First-principles data

W2Mo3S9Se (#8)
functional: rVV10
lowest optical phonon at the zone centre (negative if imaginary): 55.56 cm⁻¹

Nb3W2Mo (#99)
functional: PET-OMAD-S (machine-learned potential)
lowest optical phonon at the zone centre (negative if imaginary): 80.40 cm⁻¹

Au3Al2 (#62)
functional: PET-OMat-S (machine-learned potential)
lowest optical phonon at the zone centre (negative if imaginary): 32.90 cm⁻¹

VP4 (vanadium tetraphosphide) (#12)
functional: MACE-MPA-0 (machine-learned potential)
lowest optical phonon at the zone centre (negative if imaginary): 177.9 cm⁻¹

Mg2Nb2O7 (#12)
functional: SevenNet-0 (machine-learned potential)
lowest optical phonon at the zone centre (negative if imaginary): -26.27 cm⁻¹

Sc2TiAs3 (#139)
functional: DFT (PBEsol)
lowest optical phonon at the zone centre (negative if imaginary): 93.14 cm⁻¹

PdAgSn2 (#164)
functional: MACE-MPA-0 (machine-learned potential)
lowest optical phonon at the zone centre (negative if imaginary): 69.24 cm⁻¹

Sc6ZnAl5 (#65)
functional: DFT (PBEsol)
lowest optical phonon at the zone centre (negative if imaginary): 54.03 cm⁻¹